DFT results

1. Al5PSb4 (I-4): DFT (PBEsol) softest optical mode frequency at q = 0 (negative if unstable) 80.04 cm-1
2. double perovskite MgLa<sub>2</sub>ZrO<sub>6</sub>: MACE-MPA-0 (machine-learned potential) softest optical mode frequency at q = 0 (negative if unstable) 79.05 cm-1
3. BaAuZnIn (R3m): DFT (PBEsol) softest optical mode frequency at q = 0 (negative if unstable) 62.29 cm-1
4. YMnNiGe<sub>2</sub> (I-4m2, No. 119): DFT (PBEsol) softest optical mode frequency at q = 0 (negative if unstable) 94.95 cm-1
5. YCu<sub>2</sub>Ga<sub>2</sub> (P4/nmm, No. 129): DFT (PBEsol) softest optical mode frequency at q = 0 (negative if unstable) 63.27 cm-1
6. Ni<sub>5</sub>GaSe<sub>2</sub> (I4/mmm, No. 139): rVV10 softest optical mode frequency at q = 0 (negative if unstable) 78.70 cm-1
7. MgSc4AgZn2 (R-3m): DFT (PBEsol) softest optical mode frequency at q = 0 (negative if unstable) 63.89 cm-1
8. Ti<sub>3</sub>VC<sub>2</sub>N<sub>2</sub> (Cm, No. 8): DFT (PBEsol) softest optical mode frequency at q = 0 (negative if unstable) 201.2 cm-1
9. ordered Ta<sub>0.5</sub>Nb<sub>0.5</sub>W (P4/mmm, No. 123): PET-OMAD-S (machine-learned potential) softest optical mode frequency at q = 0 (negative if unstable) 111.1 cm-1
10. MgCu2Zn4 (I4/mmm): PET-OMat-S (machine-learned potential) softest optical mode frequency at q = 0 (negative if unstable) 75.56 cm-1
11. FePd<sub>2</sub>Cu (P4/mmm, No. 123): EAM (force field) (remark: doubtful: it relaxed to a cell whose proportions differ from the given one's by over 8%) softest optical mode frequency at q = 0 (negative if unstable) 101.0 cm-1
12. BaGaSbF (P4/nmm, No. 129): DFT (PBEsol) softest optical mode frequency at q = 0 (negative if unstable) 56.22 cm-1
13. V<sub>3</sub>Mo<sub>3</sub>Sb<sub>2</sub> (R32, No. 155): PET-OMAD-S (machine-learned potential) softest optical mode frequency at q = 0 (negative if unstable) 121.9 cm-1
14. Y<sub>4</sub>N<sub>2</sub>STe<sub>2</sub> (C2/m, No. 12): PET-MAD-S 1.6 (machine-learned potential) softest optical mode frequency at q = 0 (negative if unstable) 67.24 cm-1
15. AuSnSb<sub>2</sub> (Cmmm, No. 65): DFT (PBEsol) softest optical mode frequency at q = 0 (negative if unstable) 61.28 cm-1
16. SrZnGa2Sn (Imm2): DFT (PBEsol) softest optical mode frequency at q = 0 (negative if unstable) 41.92 cm-1